First-principles data

DFT-r2SCAN predicts that dimagnesium tricarbide (001) (No. 58) (Mg2C3-terminated, with Mg2C3 beneath) has a surface energy per unit area of 1.15 J/m². r²SCAN with HSE06 band edges gives Mg on Si's site in wadsleyite (Mg2SiO4) (Imma) (remark: further charges may be stable) a number of unpaired electrons (q = -1) of 1 and a number of unpaired electrons (q = -2) of 0.00. r²SCAN with HSE06 band edges gives a Ba-on-Cs substitution in CsNbB2O6 (No. 31) (in the growth that favours it most) (remark: further charges may be stable) a defect formation enthalpy with the Fermi energy at midgap of -0.85 eV. DD-RSH-CAM gives a S-on-Zn antisite in Hg2ZnS3 (No. 36) an E(+1/0) - E_VBM of 1.07 eV and a donor ionization energy (+1/0) of 0.53 eV. r²SCAN with HSE06 band edges gives an Al-on-Mg substitution in Mg2Pt3O8 (No. 12) (in equilibrium with the phases into which the crystal would decompose) an energy of formation for net charge +1 with the electron chemical potential at the VBM of 0.44 eV, an energy of formation for net charge 0 with the electron chemical potential at the VBM of 2.34 eV and an energy of formation for net charge -1 with the electron chemical potential at the VBM of 4.68 eV. DFT-r2SCAN gives ordered Mg0.875Cd0.0625Zn0.0625O (100) (No. 47) (Mg6CdZnO8-terminated, with Mg8O8 beneath, from the bulk band edges) an electron affinity of 0.79 eV. DFT-HSE06 predicts that the complex formed by a Ga-on-Sn substitution and a Na-on-Sn substitution in α-tin(II) oxide has an E(0/-2) - E_VBM of 0.42 eV and an E_CBM - E(0/-2) of 0.20 eV. DFT-r2SCAN predicts that LaP7 (011) (No. 14) (terminated by P (out of LaP2), with a half-occupied layer of P, 2 P, LaP (out of LaP2) and 2 P beneath) has a surface energy per unit area of 0.69 J/m². r²SCAN with HSE06 band edges predicts that Ag5SbS4 (No. 36) has an n-type doping limit (E_CBM − EF) of 0.58 eV. DFT-r2SCAN gives L12 Fe3Ga (100) (FeGa-terminated, with 2 Fe beneath) a work function of 4.57 eV. r²SCAN+rVV10 gives SrLaAuTe2S (011) (No. 63) (terminated by Au (out of AuTe), with Te (out of AuTe) and S beneath) an E − E_VBM of occupied surface states of 0.41 eV and an isotropic part of the surface stress tensor (positive for tension) of 0.7 N/m. r²SCAN+rVV10 gives ordered W0.5Mo0.5Se2 (010) (No. 35) (terminated by 2 Se, with WMo beneath) a Se surface-atom displacement along the outward normal, referenced to the slab center of 0.00 Å. DFT-HSE06 gives the complex formed by a N-on-O substitution and a N-on-O substitution in bixbyite yttrium sesquioxide (remark: shallow levels aren't counted) a lowest stable net charge of -2 e. r²SCAN with HSE06 band edges predicts that a S-on-Zn antisite in zinc gallium sulfide (No. 111) (in the growth that favours it most) (remark: further charges may be stable) has a defect formation enthalpy with the Fermi energy at midgap of 1.84 eV. DFT-HSE06 gives lead monotelluride (No. 139) a calculated bandgap in the monolayer limit of 1.68 eV. DFT-HSE06 gives the complex formed by a N-on-O substitution and a Si-on-Hf substitution in monoclinic hafnium(IV) oxide (No. 14) (remark: some electrons of N_O–Si_Hf(-3) may be the host's own) a total magnetic moment in charge state -3 of 0 μB. DFT-r2SCAN gives a (10-10) slab of KAs4O6(N3) (No. 191) (terminated by a half-occupied layer of O, with 2 As beneath, from the bulk band edges) an electron affinity of 1.75 eV. DFT-r2SCAN gives the complex formed by a Sr-on-Hf substitution and an Y-on-Hf substitution in ordered Hf0.5Zr0.5O2 (No. 7) (an ordered alloy) a binding energy (Sr_Hf⁰ + Y_Hf⁻¹ -> (Sr_Hf-Y_Hf)⁻¹, positive if bound) of 0.18 eV and a binding energy (Sr_Hf⁻² + Y_Hf⁻¹ -> (Sr_Hf-Y_Hf)⁻³, positive if bound) of -0.37 eV. r²SCAN+rVV10 predicts that La5RuTe2 (100) (No. 55) (La-terminated, with La and Te beneath) has a surface energy per unit area of 0.79 J/m². r²SCAN with HSE06 band edges predicts that interstitial H in β-dizinc pyrophosphate (in the growth that favours it most) has a defect formation enthalpy with the Fermi energy at midgap of 0.84 eV. DFT-r2SCAN gives a randomly mixed alloy of Cu2Si0.75Ge0.25Se3 (No. 9) a ΔEf of -0.34 eV/atom. DFT-HSE06 gives the complex formed by a Nb-on-Zr substitution and a Sr-on-Zr substitution in monoclinic zirconium(IV) oxide (remark: the host may rearrange around Nb_Zr–Sr_Zr(+2); a lower state of Nb_Zr–Sr_Zr(+2) may be missing) a total magnetic moment in charge state +2 of 1 μB. r²SCAN with HSE06 band edges predicts that a Ga-on-Si substitution in ordered TiPtSn0.5Si0.5 (No. 6) (site 1a at 0.25 0 0.24, in the growth that favours it most) has an energy of formation for net charge 0 with the electron chemical potential at the VBM of 0.38 eV and an energy of formation for net charge -1 with the electron chemical potential at the VBM of 0.41 eV. DFT-HSE06 predicts that the complex formed by a Bi substitutional and interstitial O in germanium (remark: the host may rearrange around Bi_Ge–O_i(-1)) has an E(+1/-1) - E_VBM of 0.73 eV and an E_CBM - E(+1/-1) of 0.02 eV.